Simulation summary

## hydroxylated (0001) surface of α-quartz SiO2 with 9.7 geminal Si-OH groups per nm², etch step (*O)2SiF(OH) + HF(g) + NH3(g) → (*O)2SiF2 + H2O(g) + NH3(g) (HF replacing OH, with NH3 as the proton's relay), cell area 1.44 nm²
rev-vdW-DF2//r2SCAN+rVV10 results
remark: not checked against measurements; a lower adsorbed state, with the proton already passed, may exist; a proton is already shared or passed in the adsorbed state
E_coads (both molecules before reaction, negative when bound): -1.28 eV

## H/Si(100)-(2×1) with H-Si-Si-H dimers, etch step (*O)(*Si)(*SiH)SiF + HF(g) + H2O(g) → (*Si)(*SiH)SiF2···*OH + H2O(g) (HF adding across the Si-O back bond, with H2O as the proton's relay; O inserted in one of its back bonds), cell area 1.18 nm²
RPBE//r2SCAN+rVV10 results
remark: not checked against measurements
E_coads (both molecules before reaction, negative when bound): -0.28 eV
reaction energy ΔE_r (free reactants → free products): 0.73 eV
reaction energy from separated reactants to separated products at the most favorable site found: 0.55 eV
energy of the adsorbed products relative to the separated reactants: 0.38 eV